First-principles data

With G0W0 from r2SCAN, we obtain for Mg2 Ni2 Sn1 (space group #71) an inelastic lifetime τ of 2 eV electrons in the G0W0 approximation of 7.7 fs, a G0W0 electron inelastic mean free path at 2 eV of 7.4 nm, a G0W0 electron inelastic mean free path at 5 eV of 2.23 nm, a hot-hole lifetime at 2 eV (G0W0) of 3.6 fs and a G0W0 hole inelastic mean free path at 2 eV of 0.5 nm. With r2SCAN+rVV10, we obtain for Ag2 Ba1 S4 Sn1 (space group #23) (remark: with a line 91% as strong at 353 cm⁻¹) a wavenumber of the strongest IR band of 182 cm⁻¹.